Calculated properties

formula & space group & functional & result \\
\hline
CsZnPuCl₆ & P312 & r²SCAN+rVV10 shifted to the HSE06 gap & refractive index for 589 nm light polarised normal to the c axis 1.64; c-axis refractive index at 589 nm 1.62 \\
Co2P5O16 & P2/c & r²SCAN+U shifted to the HSE06 gap & principal refractive index at 589 nm (axis inclined 24° to c) 0.57; RI at 589 nm (along b) 1.51; principal refractive index at 589 nm (25° from a) 1.81 \\
SrZnIrO₅ & C2/c & r²SCAN shifted to the HSE06 gap & principal refractive index at 589 nm (51° from a) 3.65; RI at 589 nm (along b) 3.71; principal refractive index at 589 nm (axis inclined 30° to c) 4.35 \\
KNiAu3(CN)6 & P312 & r²SCAN shifted to the HSE06 gap & refractive index for 589 nm light polarised normal to the c axis 2.06; c-axis refractive index at 589 nm 2.09 \\